r²SCAN with hybrid band edges predicts that Al0.7Zr0.3O1.65 in contact with GaN (remark: a learned potential made the glass) has a valence band lineup (GaN measured from Al0.7Zr0.3O1.65) of 1.46 eV. r²SCAN+rVV10 with HSE06 band edges gives AlAs(110)/CuGaSe2(110) a valence band lineup (AlAs measured from CuGaSe2) of -0.118 eV and a conduction band lineup (AlAs measured from CuGaSe2) of 0.498 eV. r²SCAN+rVV10 with HSE06 band edges predicts that P63/mmc GaSe(0001) on P21/c Ag2SiS3(10-1) has a valence band lineup (GaSe measured from Ag2SiS3) of 0.667 eV and a conduction band lineup (GaSe measured from Ag2SiS3) of -0.0471 eV. r²SCAN+rVV10 predicts that Pb(111) in contact with SiO2(110) (rutile structure) has a film–substrate separation of 2.66 angstrom. HSE06 with spin–orbit coupling predicts that In0.5Al0.5As0.8125Sb0.1875/InP on In0.5Al0.5As(001) has a conduction band lineup (InP measured from In0.5Al0.5As0.8125Sb0.1875) of -0.245 eV, a valence band lineup (In0.5Al0.5As0.8125Sb0.1875 measured from InP) of 0.447 eV, a calculated bandgap of In0.5Al0.5As0.8125Sb0.1875 of 1.19 eV and a calculated bandgap of InP of 1.39 eV. r²SCAN+rVV10 predicts that Fm-3m Cu(111) on I4/mmm SrGa4(103) has a separation work of 2.17 J/m2, a closest atomic contact across the interface of 2.42 angstrom and a Φ(Cu) − Φ(SrGa4) of 0.865 eV. an optimally tuned hybrid with spin-orbit coupling gives alpha-CsSO2F [Pnma] a calculated bandgap energy of 8.90 eV. r²SCAN+rVV10 predicts that TaB2(0001) on SrAl4O7(100) (remark: this method failed a lab check: work of separation) has a separation work of 1.69 J/m2. r²SCAN+rVV10 predicts that SmRh(111) on Ta2O5(100) (remark: this method failed a lab check: work of separation) has a separation work of 1.53 J/m2. r²SCAN+rVV10 predicts that CdSnP2(110) on Cu2O(110) has a closest atomic contact across the interface of 2.19 angstrom. r²SCAN+rVV10 with HSE06 band edges predicts that single-layer ZrSe3 supported on TiSe2 (remark: this method failed a lab check: a barrier's change between two contacts, against spectra) has an n-type Schottky barrier height of 0.825 eV and a p-type Schottky barrier height of 0.399 eV. r²SCAN+rVV10 with HSE06 band edges gives PbF2(111) with a TaO2(110) overlayer (remark: this method failed a lab check: a barrier's change between two metals on one substrate) an n-type Schottky barrier height of 0.984 eV and a p-type Schottky barrier height of 4.44 eV. HSE06 with spin–orbit coupling gives the junction between In0.5625Ga0.4375As0.25Sb0.75 and InxAl1−xAs (x = 0.9375), coherently strained to (001)-oriented GaSb a conduction band lineup (In0.9375Al0.0625As measured from In0.5625Ga0.4375As0.25Sb0.75) of -0.448 eV, a valence band lineup (In0.5625Ga0.4375As0.25Sb0.75 measured from In0.9375Al0.0625As) of 0.606 eV, a calculated bandgap of In0.5625Ga0.4375As0.25Sb0.75 of 0.200 eV and a calculated bandgap of In0.9375Al0.0625As of 0.359 eV. r²SCAN with hybrid band edges predicts that Al0.9Ho0.1O0.91N0.39 in contact with GaN (remark: a learned potential made the glass; 4f levels left out) has a valence band lineup (GaN measured from Al0.9Ho0.1O0.91N0.39) of 0.222 eV. r2SCAN gives the (11-20) surface of Rb2HfTe3O12 [R-3m] a specific surface energy of 1.15 J/m2. r²SCAN+rVV10 gives NiAs(10-10) on Ni3S2(21-31) a separation work of 0.923 J/m2, a closest atomic contact across the interface of 2.24 angstrom and a Φ(NiAs) − Φ(Ni3S2) of -0.263 eV. r²SCAN+rVV10 with HSE06 band edges predicts that Cu(111) on Mg2SiO4(100) (olivine structure) has an n-type Schottky barrier height of 3.62 eV. r²SCAN+rVV10 gives Ti2AlN(0001) on Ca2AsI(0001) (remark: this method failed a lab check: work of separation) a separation work of 0.925 J/m2. r²SCAN+rVV10 with HSE06 band edges gives BaNiO3(10-10) with a CrB(021) overlayer (remark: this method failed a lab check: a barrier's change between two metals on one substrate) an n-type Schottky barrier height of 0.410 eV and a p-type Schottky barrier height of 2.79 eV. r²SCAN+rVV10 with HSE06 band edges predicts that Fm-3m NbN(100) on Pnma AlO2H(100), fit 2 (remark: this method failed a lab check: a barrier's change between two metals on one substrate) has an n-type Schottky barrier height of 2.64 eV and a p-type Schottky barrier height of 5.21 eV. r²SCAN+rVV10 gives In(001) on TaRu(101) a separation work of 2.39 J/m2, a closest atomic contact across the interface of 2.83 angstrom and a Φ(In) − Φ(TaRu) of -0.652 eV. r²SCAN+rVV10 gives ScVO4(100) on TiS2(0001) a separation work of 0.316 J/m2, a closest atomic contact across the interface of 2.95 angstrom and an interface dipole of 0.0308 eV. HSE06 predicts that BaCu2S2 [I4_1/amd] has a calculated bandgap energy of 2.71 eV. Experimentally, BaCu2S2 (phase not stated) has a band gap of 2.3 eV. r²SCAN+rVV10 with HSE06 band edges predicts that a vertical HfS2/PtTeS heterostructure of monolayers (remark: this method failed a lab check: barrier for holes) has a valence band lineup (PtTeS measured from HfS2) of 0.391 eV. r²SCAN+rVV10 with HSE06 band edges gives a vertical HfS2/ZrS2 heterostructure of monolayers (remark: this method failed a lab check: barrier for holes) a valence band lineup (ZrS2 measured from HfS2) of -0.109 eV. r2SCAN predicts that Sc4In2O9 [P-3c1] has a modulus of rigidity of 79 GPa and a Young modulus of 208 GPa. r²SCAN+rVV10 predicts that Nb5Te4(100) on Zr3AlN(001) has a separation work of 1.23 J/m2, a closest atomic contact across the interface of 2.62 angstrom and a Φ(Nb5Te4) − Φ(Zr3AlN) of 0.0860 eV. r2SCAN gives ScNi2In [Fm-3m] a density of 7.65 g/cc, an energy above the convex hull of competing phases of 7 meV per atom, an atomisation energy per atom of 4.39 eV/atom and a D(EF) of 0.58 per eV per atom. r²SCAN+rVV10 with HSE06 band edges gives Cu2CdSnS4(001)/MgIn2S4(100) a valence band lineup (Cu2CdSnS4 measured from MgIn2S4) of 1.94 eV and a conduction band lineup (Cu2CdSnS4 measured from MgIn2S4) of 0.280 eV. r²SCAN+rVV10 with HSE06 band edges gives NaLuS2(0001) with a Cu(111) overlayer (remark: this method failed a lab check: a barrier's change between two metals on one substrate) an n-type Schottky barrier height of 2.80 eV and a p-type Schottky barrier height of 0.451 eV. HSE06 with r²SCAN's spin-orbit shift predicts that a vertical LaOBr/phosphorene heterostructure of monolayers has a calculated bandgap of phosphorene of 1.55 eV and a calculated bandgap of LaOBr of 5.54 eV. r²SCAN+rVV10 with HSE06 band edges predicts that cubic ZnS(110)/MgO(100) has a valence band lineup (ZnS measured from MgO) of -0.255 eV and a conduction band lineup (ZnS measured from MgO) of -3.54 eV.